Simulation summary

HfO₂(101) (P4₂/nmc) covered by Er(0001) (P6₃/mmc) by r2SCAN+rVV10 (remark: this method failed a lab check: work of separation) => work of separation 2.40 J/m²
In₆S₇(100) (P2₁/m) covered by Sb(0001) (R3̄m) by r2SCAN+rVV10 (remark: this method failed a lab check: work of separation) => work of separation 0.322 J/m²
Sb₂S₃(100) (Pnma) covered by BiFeO₃(112̄0) (R3c) by r2SCAN+rVV10 => work of separation 0.537 J/m², shortest distance across 2.05 Å, interface dipole 0.124 eV
Ba₂ZnBi₂(010) (Ibam) with an Ag(111) (Fm3̄m) overlayer by r2SCAN+rVV10 with HSE06 band edges (remark: this method failed a lab check: a barrier's change between two metals on one substrate) => electron barrier 0.0959 eV, hole barrier -0.0640 eV
Tl₂BeF₄(100) (Pnma) grown on MoSe₂(0001) (P6₃/mmc) by r2SCAN+rVV10 with HSE06 band edges => valence offset (film less substrate) -1.65 eV, conduction offset (film less substrate) 2.02 eV
BaMgF₄(010) (Cmc2₁) covered by Cu₃VSe₄(110) (P4̄3m) by r2SCAN+rVV10 => work of separation 0.473 J/m², shortest distance across 1.96 Å, interface dipole 0.414 eV
amorphous SiO₂ covered by Rh₃Nb by r2SCAN with HSE06 band edges (remark: a learned potential made the glass; doubtful) => hole barrier 4.92 eV
SrAgP(101̄0) (P6₃/mmc) covered by YRh₂(111) (Fd3̄m) by r2SCAN+rVV10 => shortest distance across 2.31 Å, interface dipole -0.244 eV
LaTaO₄(001) (P2₁/c) covered by V₃B₂(100) (P4/mbm) by r2SCAN+rVV10 (remark: this method failed a lab check: work of separation) => work of separation 2.72 J/m²
monolayer WSeTe stacked on monolayer ZrSeS by r2SCAN+rVV10 (remark: unreliable, as it has next to no gap) => binding energy 16.0 meV/Å², spacing 3.60 Å, interface dipole -0.389 eV
GaSe(0001) (P6₃/mmc) covered by TaC(100) (Fm3̄m) by r2SCAN+rVV10 => shortest distance across 2.94 Å, interface dipole -0.0765 eV
Ni₂Ge/In₂AsP(001) Schottky contact by r2SCAN with HSE06 band edges (remark: this method failed a lab check: a barrier's change between two contacts on one III–V crystal; this method failed a lab check: a barrier's change between two nitrides or other such compounds on Si or Ge) => electron barrier 0.0379 eV, hole barrier 0.713 eV
Ba₃In₂O₆(001) (I4/mmm) covered by GaAs(110) (F4̄3m), lattice match 2 by r2SCAN+rVV10 => work of separation 0.504 J/m², shortest distance across 1.92 Å, interface dipole 1.61 eV
MoS₂(0001) (P6₃/mmc) grown on NaN₃(112̄0) (R3̄m) by r2SCAN+rVV10 with HSE06 band edges => valence offset (film less substrate) 0.0651 eV, conduction offset (film less substrate) -3.72 eV
Nb₂O₅(001) (C2/c) with a DyH₂(111) (Fm3̄m) overlayer by r2SCAN+rVV10 with HSE06 band edges (remark: this method failed a lab check: a barrier's change between two metals on one substrate; 4f levels left out) => electron barrier 0.301 eV, hole barrier 3.81 eV
AgLaOS(102) (P4/nmm) with a Ni₃S₂(101̄1) (R32) overlayer by r2SCAN+rVV10 with HSE06 band edges (remark: this method failed a lab check: a barrier's change between two metals on one substrate) => electron barrier 1.18 eV, hole barrier 1.21 eV
MgO(100) (Fm3̄m) covered by Ti(0001) (P6₃/mmc), lattice match 2 by r2SCAN+rVV10 => shortest distance across 2.12 Å, interface dipole 3.24 eV
NaInSe₂(101̄1) (R3̄m) covered by Ni(100) (Fm3̄m) by r2SCAN+rVV10 (remark: this method failed a lab check: work of separation) => work of separation 2.01 J/m²
Fm-3m Ag(111) on Pmn21 Ag3PS4(010) by r2SCAN+rVV10 (remark: this method failed a lab check: work of separation) => work of separation 0.926 J/m²
ordered CdTe₀.₇₅Se₀.₂₅ (space group No. 25) by r2SCAN+rVV10 => bulk modulus 45 GPa
AgGaTe₂(101) (I4̄2d) grown on Bi₂Te₃(0001) (R3̄m) by r2SCAN+rVV10 with HSE06 band edges => valence offset (film less substrate) 0.411 eV, conduction offset (film less substrate) 1.21 eV
amorphous SiO₂ covered by Cu₃Hf by r²SCAN (remark: a learned potential made the glass) => effective work function 3.93 eV, work function of the parted electrode 4.00 eV, unrelaxed work of separation 0.928 J/m²
Immm Rb2PtS2(011) on F-43m BeSe(110), fit 2 by r2SCAN+rVV10 => work of separation 0.233 J/m², shortest distance across 3.38 Å, interface dipole -0.714 eV
Fm-3m Ag(110) on Cmcm KCuO2(010) by r2SCAN+rVV10 with HSE06 band edges (remark: this method failed a lab check: a barrier's change between two metals on one substrate) => electron barrier 0.661 eV, hole barrier 2.28 eV